First-principles data

La2Ti2O5Se2 (C2/m) by r²SCAN → formation energy -3.1 eV/atom